Simulation summary

r²SCAN predicts that the (331) surface of IrAl2 (Fm-3m) has a surface energy γ of 1.54 J/m^2.
r²SCAN gives the (210) surface of Zr2TaGa (#225) a surface energy γ of 1.86 J/m^2.